{"formula": "4H-SiC", "sg": "P63mc", "case": "Ni on Si's site, 4H polytype, charge +1, spin 1/2, on the hexagonal site of Si, about Cs symmetry, nucleus: Ni with 4 C at 1.92 to 1.94 Å, part of the defect and with the most spin", "xc": "DD-PBE0 on HSE06 geometries", "remark": "not checked against measurements", "quadrupole coupling eQVzz/h of ⁶¹Ni [MHz]": -39.1}